Formula & Case & Functional & Remark & Thermochemical threshold energy at 0 K [eV] \\
\hline
dissociative electron capture by gaseous OsOCl to give OsO⁻ and atomic chlorine & - & B2GP-PLYP-D3(BJ)//ωB97X-D3(BJ) & not checked against measurements & 2.66 \\
gas-phase dissociative electron attachment e⁻ + SiPhF3 → SiF3⁻ + Ph & - & r²SCAN-D4//ωB97X-D3(BJ) & not checked against measurements & 2.20 \\
gas-phase dissociative ionization e⁻ + guan → (CH3)2NC(N)NCH(CH3)2 + iPr⁺ + 2 e⁻ & parent molecule: the neutral radical of the N,N'-diisopropyl-2-dimethylamidoguanidinato ligand & B2GP-PLYP-D3(BJ)//ωB97X-D3(BJ) & not checked against measurements & 10.36 \\
gas-phase dissociative ionization e⁻ + SiF3(dmae) → SiF2(dmae) + F⁺ + 2 e⁻ & dmae: 2-dimethylaminoethoxo & ωB97M-V//ωB97X-D3(BJ) & not checked against measurements & 24.32 \\
the gas-phase dissociative electron attachment e⁻ + BO(OH) → B(OH) + O⁻ & - & ωB97M-V//ωB97X-D3(BJ) & not checked against measurements & 6.16 \\
the gas-phase ion-pair formation e⁻ + BCl(OtBu) → BCl⁻ + OtBu⁺ (rearranged) + e⁻ & - & ωB97M-V//ωB97X-D3(BJ) & not checked against measurements & 10.07 \\
gas-phase dissociative ionization e⁻ + Si(O)MeCl → SiMeCl + O⁺ + 2 e⁻ & - & B2GP-PLYP-D3(BJ)//ωB97X-D3(BJ) & not checked against measurements & 19.80 \\
gas-phase electron-impact dissociative ionization IrH(CO)$_4$ + e⁻ → CO⁺ + IrH(CO)$_3$ + 2e⁻ & - & PBE0-D3(BJ)//ωB97X-D3(BJ) & not checked against measurements & 15.31 \\
the gas-phase dissociative ionization e⁻ + WOCl4(NHMe2) → WOCl3(NHMe2)⁺ + Cl + 2 e⁻ & - & B2GP-PLYP-D3(BJ)//ωB97X-D3(BJ) & not checked against measurements & 9.91 \\
the gas-phase dissociative ionization e⁻ + Ru(allyl)(CO) → Ru(CO) + allyl⁺ + 2 e⁻ & - & ωB97M-V//ωB97X-D3(BJ) & not checked against measurements & 10.86 \\
gas-phase dissociative ionization e⁻ + Si(SiMe3)F2 → SiF2⁺ + SiMe3 + 2 e⁻ & - & ωB97M-V//ωB97X-D3(BJ) & not checked against measurements & 12.06 \\
gas-phase dissociative ionization e⁻ + Mo(EtCp)(NO) → Mo(EtCp) + NO⁺ + 2 e⁻ & - & B2GP-PLYP-D3(BJ)//ωB97X-D3(BJ) & not checked against measurements; a ground state's spin is unsure; spin-contaminated & 12.71 \\
the gas-phase dissociative electron attachment e⁻ + tBuOH → OtBu + H⁻ & parent molecule: tert-butanol & PBE0-D3(BJ)//ωB97X-D3(BJ) & not checked against measurements & 3.71 \\
gas-phase dissociative ionization e⁻ + CHF=CF → CHF + CF⁺ + 2 e⁻ & parent molecule: 1,2-difluorovinyl radical & B2GP-PLYP-D3(BJ)//ωB97X-D3(BJ) & not checked against measurements & 13.72 \\
gas-phase dissociative electron attachment e⁻ + SnH(NMe2) → SnH + NMe2⁻ & - & B2GP-PLYP-D3(BJ)//ωB97X-D3(BJ) & not checked against measurements & 2.32 \\
the gas-phase dissociative electron attachment e⁻ + Rh(allyl) → Rh⁻ + allyl & - & r²SCAN-D4//ωB97X-D3(BJ) & not checked against measurements; an atom's spin-orbit lowering may be too small & 1.98 \\